Relaxed structures from a DFT study of an O vacancy near the interface of orthorhombic HfO2(100) on amorphous Al2O3

They can include metastable forms and reference structures, such as a clean host or a free molecule. Learned potentials proposed many of the starting structures, and made any amorphous part.

A periodic cell (Al108Hf100O361, charge -1, net moment 1 μB), relaxed in HSE06:
569
Lattice="11.312 11.2991 0 -11.2096 11.2991 0 0 0 24.4026" pbc="T T T"
O 7.163 15.232 0.032
O -7.649 8.137 0.107
O 3.498 8.191 0.078
O -3.82 8.719 0.127
O -6.757 10.711 0.074
O 4.536 10.722 0.091
O -4.998 12.847 0.118
O 6.318 12.831 0.13
O 1.405 3.407 0.152
O -2.669 6.115 0.153
O 1.435 14.695 0.164
O -6.552 15.685 0.244
O 4.746 15.762 0.242
O -2.656 17.473 0.156
O -1.206 10.054 0.356
O 10.074 10.108 0.404
O -0.161 6.478 0.513
O 7.583 9.075 0.466
O -9.419 10.966 0.529
O 1.844 10.964 0.499
O -2.279 13.489 0.453
O 9.06 13.504 0.506
O -0.14 17.78 0.542
Hf 4.243 6.41 0.914
Hf 6.501 10.929 0.912
Hf -4.842 11.009 0.927
Hf 4.19 17.646 1.048
Hf -2.407 4.251 1.134
Hf -9.289 12.973 1.113
Hf 1.968 12.951 1.115
Hf -2.417 15.592 1.119
Hf -0.181 8.335 1.208
Hf -0.145 19.659 1.221
Hf 1.124 5.096 1.391
Hf 1.104 16.367 1.414
Hf -3.729 7.209 1.496
Hf -8.004 9.691 1.457
Hf 3.292 9.7 1.458
Hf -1.361 11.932 1.529
Hf -5.67 14.295 1.465
Hf 5.606 14.279 1.46
Hf -3.699 18.604 1.464
Hf 9.935 11.966 1.579
O -7.426 13.075 1.825
O 3.822 13.111 1.817
O -3.1 10.908 1.959
O -0.634 15.324 2.05
O -0.632 4.07 2.08
O 5.962 6.097 2.053
O 1.548 8.604 2.073
O 8.178 11.07 2.095
O 1.598 19.854 2.068
O -5.348 6.191 2.233
O -1.826 7.923 2.391
O -6.161 10.171 2.446
O 0.478 1.171 2.499
O 2.833 5.668 2.487
O 5.138 10.197 2.476
O 0.489 12.457 2.465
O -3.888 14.713 2.525
O 7.372 14.711 2.54
O 2.855 16.931 2.507
O -1.725 19.238 2.462
O 1.669 3.407 2.744
O -7.401 7.967 2.722
O 3.886 8.009 2.705
O -5.145 12.498 2.703
O 6.084 12.554 2.744
O -2.91 5.662 2.774
O -0.702 10.252 2.826
O 1.673 14.702 2.768
O -2.859 16.99 2.761
O -0.626 21.564 2.855
O 0.416 6.4 3.099
O -4.154 8.526 3.113
O -8.581 10.863 3.144
O 2.675 10.908 3.121
O 0.465 17.638 3.133
O 7.131 8.501 3.186
O -1.828 13.056 3.203
O 9.481 13.12 3.248
O -6.3 15.226 3.218
O 4.945 15.247 3.207
Hf 2.157 7.407 3.73
Hf -2.46 9.632 3.68
Hf 8.82 9.648 3.71
Hf -6.863 11.935 3.706
Hf 4.404 11.943 3.716
Hf -0.103 14.192 3.748
Hf -0.109 2.919 3.759
Hf -4.671 5.103 3.831
Hf -4.615 16.426 3.789
Hf 2.172 18.696 3.771
Hf 3.092 4.102 4.073
Hf -1.386 6.346 4.052
Hf -5.932 8.608 4.075
Hf 5.329 8.641 4.074
Hf 0.834 10.85 4.078
Hf -10.418 10.868 4.106
Hf -3.664 13.138 4.061
Hf 7.613 13.111 4.054
Hf 3.131 15.373 4.092
Hf -1.361 17.668 4.059
O 5.424 6.567 4.625
O 0.976 8.824 4.647
O -3.541 11.072 4.628
O -8.02 13.318 4.618
O 3.24 13.324 4.63
O -1.26 4.334 4.674
O -5.809 6.578 4.703
O 7.724 11.062 4.678
O -1.237 15.623 4.652
O 1.018 20.121 4.656
O 0.183 1.308 5.122
O 2.426 5.831 5.098
O -2.057 8.084 5.06
O -6.56 10.36 5.101
O 4.688 10.375 5.118
O 0.22 12.592 5.098
O -4.281 14.855 5.142
O 2.481 17.115 5.113
O -2.01 19.404 5.106
O 6.985 14.823 5.158
O -5.411 12.602 5.35
O -3.137 17.131 5.344
O 1.334 3.558 5.37
O -3.186 5.811 5.354
O -7.7 8.092 5.361
O 3.57 8.1 5.351
O -0.918 10.338 5.396
O 10.353 10.346 5.413
O 5.853 12.592 5.375
O 1.364 14.844 5.382
O -0.174 6.56 5.81
O -4.655 8.827 5.806
O 6.572 8.82 5.839
O -9.156 11.061 5.844
O 2.092 11.058 5.832
O -2.398 13.336 5.817
O 8.868 13.33 5.84
O -6.884 15.59 5.836
O 4.387 15.585 5.839
O -0.125 17.86 5.819
Hf -2.539 4.071 6.382
Hf 4.223 6.345 6.361
Hf -0.279 8.604 6.36
Hf -4.763 10.862 6.361
Hf 6.495 10.861 6.388
Hf -9.25 13.101 6.374
Hf 2.003 13.089 6.374
Hf -2.495 15.386 6.37
Hf 4.274 17.637 6.383
Hf -0.233 19.904 6.383
Hf 0.972 5.133 6.7
Hf -3.515 7.389 6.692
Hf -7.996 9.655 6.728
Hf 3.262 9.66 6.722
Hf -1.26 11.916 6.694
Hf 10.006 11.922 6.715
Hf -5.729 14.169 6.716
Hf 5.536 14.159 6.726
Hf 1.016 16.425 6.706
Hf -3.463 18.701 6.701
O 6.061 6.232 7.228
O -0.714 3.967 7.296
O -5.198 6.235 7.253
O 1.538 8.551 7.288
O -2.967 10.778 7.297
O 8.297 10.78 7.323
O -7.432 13.008 7.295
O 3.821 13.006 7.299
O -0.674 15.268 7.291
O 1.592 19.848 7.296
O 0.482 1.123 7.719
O 2.744 5.66 7.676
O -1.75 7.928 7.735
O 0.519 12.42 7.707
O -3.961 14.709 7.727
O 7.302 14.705 7.743
O 2.788 16.947 7.693
O -6.206 10.169 7.775
O 5.048 10.17 7.794
O -1.695 19.23 7.759
O 1.626 3.381 8.018
O -2.829 5.645 7.96
O -7.359 7.917 7.975
O 3.903 7.922 7.967
O -0.634 10.161 7.988
O -5.074 12.443 8.003
O 6.182 12.442 8.022
O 1.666 14.675 8.026
O -2.781 16.951 7.956
O -0.578 21.461 8.003
O 0.403 6.259 8.445
O -4.092 8.475 8.45
O 7.171 8.474 8.464
O -8.551 10.753 8.499
O 2.702 10.759 8.493
O -1.827 13.048 8.471
O 9.441 13.054 8.487
O -6.304 15.261 8.476
O 4.954 15.261 8.484
O 0.451 17.557 8.452
Hf -0.176 2.85 9.015
Hf -4.647 5.129 8.984
Hf 2.133 7.353 8.97
Hf -2.423 9.67 9.035
Hf -6.822 11.872 9.016
Hf 4.431 11.873 9.025
Hf -0.136 14.147 9.01
Hf -4.597 16.432 8.974
Hf 2.18 18.65 8.98
Hf 8.84 9.672 9.053
Hf 3.106 3.986 9.342
Hf -1.404 6.357 9.328
Hf -10.416 10.764 9.283
Hf 0.836 10.762 9.275
Hf 3.15 15.288 9.344
Hf -1.356 17.659 9.335
Hf -5.881 8.533 9.382
Hf 5.376 8.539 9.382
Hf -3.627 13.129 9.392
Hf 7.637 13.129 9.406
O -5.901 6.495 9.819
O 5.359 6.496 9.81
O 0.943 8.757 9.902
O -8.015 13.248 9.923
O 3.243 13.252 9.927
O 0.995 20.056 9.911
O -1.218 4.333 9.991
O -3.569 11.103 9.953
O 7.695 11.106 9.972
O -1.176 15.63 9.984
O 2.455 5.715 10.207
O 2.502 17.014 10.22
O 0.202 1.19 10.277
O 0.251 12.489 10.271
O -4.212 14.872 10.316
O 7.046 14.869 10.33
O -1.995 8.084 10.385
O -1.944 19.384 10.4
O -3.224 5.848 10.515
O -6.53 10.299 10.482
O 4.728 10.302 10.493
O -3.176 17.152 10.513
O -7.744 8.028 10.634
O 3.517 8.03 10.627
O -0.985 10.382 10.588
O 10.278 10.382 10.6
O 1.31 3.462 10.688
O -5.488 12.631 10.681
O 5.771 12.63 10.693
O 1.355 14.761 10.692
O -4.53 8.843 11.005
O 6.729 8.847 11.011
O -2.364 13.311 11.15
O -0.19 6.581 11.17
O -9.161 10.879 11.18
O 2.097 10.879 11.177
O 8.898 13.312 11.162
O -6.869 15.517 11.214
O 4.39 15.518 11.218
O -0.14 17.877 11.175
Hf -9.34 12.854 11.49
Hf 1.918 12.854 11.489
Hf -2.671 4.13 11.626
Hf 4.082 6.254 11.593
Hf -0.247 8.704 11.612
Hf -2.62 15.43 11.618
Hf 4.132 17.551 11.601
Hf -0.196 20.002 11.622
Hf -4.77 10.808 11.668
Hf 6.491 10.81 11.68
Hf 0.784 5.018 11.876
Hf -3.424 7.372 11.933
Hf 0.839 16.317 11.883
Hf -3.373 18.673 11.937
Hf -7.884 9.502 12.09
Hf 3.379 9.504 12.088
Hf -1.241 11.899 12.137
Hf 10.02 11.896 12.147
Hf -5.902 14.015 12.194
Hf 5.359 14.018 12.197
O -5.382 6.772 12.332
O 5.878 6.774 12.33
O -0.864 4.079 12.643
O -0.815 15.377 12.64
O 2.351 5.887 12.698
O -2.868 10.625 12.66
O 8.391 10.626 12.679
O -7.818 13.249 12.735
O 3.44 13.252 12.735
O 2.406 17.183 12.71
O 1.49 8.492 12.756
O 1.538 19.785 12.765
O 0.396 1.617 12.9
O 0.445 12.916 12.897
O -4.128 14.668 12.938
O 7.134 14.666 12.946
O -2.966 5.668 13.072
O -1.627 8.043 13.081
O -0.205 10.295 13.073
O -2.914 16.967 13.071
O -1.575 19.344 13.09
O -0.152 21.594 13.081
O -6.076 9.768 13.158
O 5.19 9.765 13.169
O -5.127 12.21 13.172
O 6.135 12.212 13.187
O -7.463 7.672 13.396
O 3.798 7.672 13.386
O -3.905 8.204 13.807
O 7.355 8.201 13.816
O -1.867 1.921 13.896
Al -0.338 2.939 13.929
O 1.355 3.848 13.878
Al -5.659 7.744 13.869
Al 5.6 7.75 13.868
O -8.418 10.39 13.877
O 2.851 10.394 13.874
O -1.818 13.222 13.889
Al -0.289 14.238 13.927
O 1.402 15.148 13.879
Al 2.096 7.123 14.009
Al -2.626 9.462 14.033
Al 2.145 18.421 14.018
Al 8.632 9.461 14.051
O -6.816 15.05 14.122
O 4.442 15.053 14.126
Al 2.866 2.863 14.164
Al 1.182 9.868 14.156
Al 2.915 14.166 14.163
Al 1.227 21.162 14.17
Al -3.32 13.995 14.333
Al 7.938 13.986 14.339
O 0.301 6.328 14.423
O 0.352 17.624 14.425
Al -3.61 5.685 14.714
Al -1.139 7.309 14.69
Al -3.555 16.988 14.713
Al -1.081 18.612 14.693
O -5.36 6.033 14.783
O 5.905 6.035 14.78
Al -4.858 11.615 14.798
Al 6.406 11.614 14.81
Al -7.082 9.896 14.982
Al 4.183 9.902 14.988
Al 4.449 5.129 15.176
O -3.527 10.497 15.212
O 7.732 10.495 15.237
Al 4.496 16.427 15.186
O 2.74 5.785 15.323
O 1.57 8.382 15.254
O -1.277 9.004 15.349
O 2.784 17.078 15.337
O 1.61 19.675 15.267
O -3.193 4.093 15.401
Al 0.955 4.929 15.373
O -3.139 15.396 15.404
Al 1.001 16.227 15.381
O -1.225 20.301 15.361
O -6.034 8.471 15.462
O 5.22 8.467 15.467
O -4.256 13.093 15.463
O 7.012 13.086 15.481
O -8.917 13.388 15.533
O 2.346 13.395 15.533
O -0.497 3.82 15.572
O -10.515 10.924 15.609
O 0.758 10.931 15.593
O -0.448 15.12 15.574
O -2.385 6.559 15.699
O -2.327 17.859 15.701
O -6.237 11.272 15.774
O 5.034 11.269 15.792
O -8.062 9.897 16.501
Al -0.309 9.92 16.536
O 3.198 9.91 16.505
Al -9.598 12.188 16.495
Al 1.679 12.186 16.494
Al -0.269 21.213 16.56
Al -1.926 3.925 16.654
Al -1.872 15.229 16.662
O 4.409 4.853 16.929
Al 2.182 8.603 16.914
Al -3.104 10.238 16.903
Al 8.137 10.244 16.934
O 4.451 16.152 16.939
Al 2.221 19.903 16.93
Al -5.192 8.09 16.97
Al 6.065 8.084 16.975
O 1.142 5.216 17.189
Al -3.922 13.26 17.157
Al 7.329 13.257 17.179
O 1.175 16.527 17.204
O -2.239 2.281 17.302
O -3.459 8.57 17.28
O 7.8 8.567 17.288
O -2.182 13.58 17.299
Al 2.894 5.642 17.45
O -4.658 6.408 17.41
O -1.513 10.829 17.391
O 9.735 10.824 17.421
O -4.593 17.704 17.412
Al -6.957 10.95 17.461
Al 4.312 10.94 17.482
Al 2.935 16.941 17.458
Al -2.753 6.835 17.62
Al -2.697 18.135 17.604
O 0.419 1.348 17.741
O 3.072 7.36 17.736
O -3.986 11.56 17.694
O 7.268 11.565 17.745
O 0.481 12.646 17.736
O 3.115 18.658 17.747
O 0.695 9.14 17.768
O -8.447 11.944 17.832
O 2.838 11.967 17.833
O 0.732 20.431 17.794
O -5.955 9.369 17.89
O 5.307 9.358 17.898
O -4.805 14.482 17.89
O 6.438 14.482 17.893
Al -5.314 16.117 17.892
Al 5.939 16.119 17.9
O -2.305 5.044 17.963
O -2.241 16.357 17.972
O -1.002 7.137 18.211
Al -1.18 12.425 18.271
Al 10.075 12.432 18.269
O -0.974 18.456 18.254
Al 0.188 5.841 18.554
Al 0.219 17.152 18.574
O -6.199 11.539 19.003
O 5.062 11.475 19.063
Al -9.605 12.392 19.143
Al 1.67 12.42 19.137
O 3.068 5.338 19.265
Al 0.007 8.319 19.256
O 3.128 16.643 19.278
Al 0.034 19.619 19.307
O 1.181 6.997 19.438
Al -4.343 11.388 19.409
Al 6.928 11.372 19.476
O 1.228 18.297 19.462
Al -6.288 9.213 19.582
Al 4.977 9.224 19.599
O 1.653 2.85 19.699
O -3.332 6.773 19.705
Al 3.016 7.245 19.73
O 1.705 14.177 19.702
O -5.428 16.197 19.652
O 5.847 16.213 19.664
Al 3.074 18.533 19.733
O -1.11 2.138 19.778
O -0.465 4.747 19.764
O -6.305 7.469 19.844
O -8.07 9.185 19.814
O 3.187 9.202 19.808
O -1.047 13.464 19.764
O -0.429 16.077 19.807
O -3.325 18.067 19.786
Al -2.275 5.13 19.943
O 4.937 7.467 19.85
O -10.763 11.146 19.942
O 0.508 11.165 19.929
O -2.402 11.508 19.876
O 8.829 11.497 19.936
Al -2.239 16.462 19.991
O -1.512 8.873 20.102
Al 3.037 3.871 20.196
Al 3.092 15.181 20.222
O -1.492 20.158 20.207
O -3.202 3.697 20.3
Al -5.006 6.434 20.326
O -4.832 9.965 20.321
O -4.4 12.898 20.299
O 6.831 12.904 20.349
O -6.797 14.096 20.265
O 4.468 14.103 20.307
O -3.155 15.013 20.312
Al 0.083 3.221 20.399
Al 6.207 6.409 20.352
O 6.48 9.901 20.351
Al -6.822 12.353 20.419
Al 0.134 14.541 20.408
Al -4.979 14.625 20.42
O -8.503 11.859 20.494
O 2.758 11.886 20.49
Al 4.45 12.35 20.453
Al 6.279 14.652 20.457
Al -1.039 10.541 20.63
Al -2.634 13.299 20.599
Al 8.613 13.287 20.627
Al -9.233 10.213 20.724
Al 2.019 10.238 20.706
Al 10.207 10.549 20.674
O 0.771 8.944 20.929
O 0.83 20.234 20.952
Al -2.411 7.669 21.125
Al -2.447 18.973 21.236
O -2 5.974 21.557
O -1.972 17.288 21.62
O 2.916 7.192 21.725
O 3.049 18.467 21.777
O 2.527 4.283 21.894
O 5.015 11.528 21.934
O -6.239 11.581 21.925
O 2.557 15.605 21.912
O -3.564 8.679 22.036
O 0.232 2.775 22.102
O -4.895 6.228 22.062
Al 6.283 10.136 22.104
Al -4.959 10.252 22.072
O 0.283 14.088 22.111
O -4.999 17.389 22.092
O -5.053 14.633 22.244
O 7.549 8.516 22.259
O 6.231 14.78 22.272
O 0.45 6.322 22.412
Al 0.268 8.078 22.366
O -8.507 10.074 22.399
O 2.69 10.118 22.397
O -1.02 10.556 22.377
O 10.268 10.574 22.414
O -2.471 13.355 22.362
O 8.77 13.37 22.393
O 0.488 17.673 22.443
Al 0.284 19.428 22.402
O 5.143 8.813 22.483
O -6.001 8.862 22.515
Al 2.122 5.885 22.61
Al 2.147 17.207 22.629
Al -7.699 8.529 22.787
Al 3.443 8.541 22.767
Al 1.806 2.986 22.893
O -1.441 7.978 22.862
Al 1.86 14.29 22.905
O -1.415 19.323 22.93
Al -4.72 7.754 23.096
Al -7.575 11.437 23.098
Al 3.687 11.43 23.119
Al 6.216 7.533 23.199
Al -1.238 5.999 23.279
O -3.847 10.858 23.338
O 7.416 10.86 23.267
Al -5.346 16.056 23.305
Al -1.208 17.323 23.31
Al -1.092 2.488 23.409
Al -2.443 9.57 23.371
O -8.458 12.912 23.384
O 2.815 12.923 23.391
Al -3.899 13.716 23.397
Al -1.049 13.796 23.4
Al 7.306 13.756 23.366
Al 6.082 16.247 23.394
Al 8.766 9.574 23.471
O -1.247 4.236 23.766
O 0.807 8.909 23.789
Al 0.276 10.656 23.771
O -1.221 15.55 23.777
O 0.866 20.233 23.819
Al 0.321 21.981 23.803
O -0.099 1.14 24.22
O -0.091 12.412 24.201
O 2.417 5.819 24.32
O -5.357 6.656 24.319
O -4.127 15.242 24.388
O 2.462 17.116 24.35
